Simulation summary

PtAu(100) slab [#65], 5.6 Å film
functional: DFT (LDA)
surface energy: 2.50 J/m2

Y5SiSe5 [C2/m], (100) surface, 12.1 Å film
functional: DFT-HSE06
remark: doubtful: it includes the strain energy of another functional's geometry
surface energy: 1.22 J/m2

NaCd4As3 [R-3m], (11-20) surface, 11.1 Å film
functional: DFT-HSE06
ionization energy: 4.71 eV

LuScTa₂O₈ [#5]
functional: DFT-PBEsol
calculated widest gap near the Fermi level: 3.736 eV
calculated gap between filled and empty levels: 3.736 eV

MgAg2TeSe4 [Imma]
functional: DFT-HSE06
calculated band gap: 0.00 eV

Ca6As3O2 [I4/mmm], neutral As vacancy (8-fold site), 33-atom cell, from the pure elements
functional: DFT-PBEsol
defect formation energy: 1.12 eV

Cs₃RbLi₂Sb₂ [#6]
functional: vdW-DF-C09
mean electron mass: 0.17 m_e

BaCaGa₂Si₂ [#194], neutral point defect Si(Ga), 36-atom cell
functional: rev-vdW-DF2
density of states within about 0.4 eV of the Fermi level: 0.373 states/eV per atom

Ti₆PdIn [#200], neutral point defect Ti(Pd), 32-atom cell, from the pure elements
functional: DFT-r2SCAN
defect formation energy: 2.28 eV

B2 MnRh, neutral point defect V(Mn), 32-atom cell, Mn-rich
functional: DFT-r2SCAN
remark: doubtful: it includes the strain energy of another functional's geometry
defect formation energy: 2.66 eV

NiSi2 [Fm-3m], Ru substituting for Si, 1 in 16
functional: DFT-r2SCAN
density of states within about 0.4 eV of the Fermi level: 0.339 states/eV per atom

Ag₃PTe₂S₂ [#7]
functional: PBEsol+D3
remark: doubtful: it includes the strain energy of another functional's geometry
energy of mixing from Ag3PS4 and Ag3PTe4 in the Pmn21 structure: 29.24 meV/atom

ZrSnO4 [C2/c], (001) surface, 7.6 Å film
functional: DFT-HSE06
surface energy: 1.14 J/m2

Ga₂Al₅As₇ [#44], neutral point defect Oᵢ, 28-atom cell
functional: DFT-r2SCAN
largest shift of a host atom: 0.528 Å

MgCdTe₂ [#31], neutral point defect V(Cd), 32-atom cell
functional: DFT-HSE06
remark: doubtful: the cells may be in different spin or electronic states, so their differences needn't come from the stated change
calculated widest gap near the Fermi level: 2.216 eV

PdZrMoSe₆ [#8], free-standing 2D crystal, 2 layers
functional: r2SCAN+D3(BJ)
mean distance to the nearest neighbour: 2.524 Å
height between the outermost atoms: 10.02 Å
mean spacing of the layers: 6.121 Å

TiAuAl(110) slab [#107], 4.1 Å film
functional: DFT-PBEsol
density of states within about 0.2 eV of the Fermi level: 1.447 states/eV per atom

InGa₇PSb₇ [#8]
functional: DFT (LDA)
calculated gap between filled and empty levels: 0.021 eV

SrPdF6 [R-3], O substituting for F, 1 in 24
functional: DD-r2SCANH
calculated gap between filled and empty levels: 6.461 eV
net spin moment of the cell: 1 μB
largest spin moment on one atom: 0.889 μB

Rb2TcCl2Br4 [I4/mmm]
functional: DFT-r2SCAN
lattice constant a: 7.305 Å
lattice constant c: 10.17 Å
density: 4.035 g/cm³
mean distance to the nearest neighbour: 2.702 Å
shortest distance between two atoms: 2.345 Å

HgSe [Pnma], neutral Se-on-Hg antisite, 32-atom cell
functional: HSE06+D3(BJ)
calculated widest gap near the Fermi level: 0.874 eV
calculated gap between filled and empty levels: 0.874 eV
lab value: undoped HgSe (F-43m): band gap = 0.0 eV (zero-gap material)

Pt₂PdGe [#69]
functional: DFT-HSE06
density of states within about 0.4 eV of the Fermi level: 0.211 states/eV per atom

LaCo₂P₂(100) slab [#129], 4.0 Å film
functional: DFT-HSE06
net moment: 0.73 μB/atom

YHfCu4 [P4/mmm], (110) surface, 9.4 Å film
functional: r2SCAN+SOC
density of states within about 0.2 eV of the Fermi level: 0.596 states/eV per atom

CdSnCl₆ [#148]
functional: DFT-PBEsol
elastic constant C33: 55.90 GPa
elastic constant C44: 18.21 GPa
Poisson's ratio (Hill average): 0.264
longitudinal speed of sound in a polycrystal: 3.496 km/s
transverse speed of sound in a polycrystal: 1.978 km/s
elastic Debye temperature: 226.2 K

NiCu₂Al [#123], point defect In(Al), 1 in 8
functional: DFT-HSE06
density of states within about 0.4 eV of the Fermi level: 0.333 states/eV per atom

Ta₄NbC₅(001) slab [#87], 4.4 Å film
functional: DFT-PBEsol
calculated band gap: 0.00 eV

Ba6NiAu [P-31c]
functional: DFT-r2SCAN
energy of formation: -0.19 eV/atom

Hf₂Si [#140], point defect W(Hf), 1 in 16
functional: MS1
remark: doubtful: it includes the strain energy of another functional's geometry
substitution energy: 0.97 eV

AuAgIn [#107]
functional: DFT-PBEsol
volume: 18.6 Å³/atom

NbCo₅(100) slab [#65], 3.6 Å film
functional: MACE-MPA-0 (machine-learned potential)
surface energy: 2.41 J/m2

W₂Se₃Te [#25], point defect Cl(Te), 1 in 4
functional: r2SCAN+rVV10
lattice constant a: 3.323 Å
lattice constant b: 13.43 Å
lattice constant c: 5.783 Å
mean distance from the doped site to its 3 nearest neighbours: 2.494 Å
change in volume per atom: -2.197 %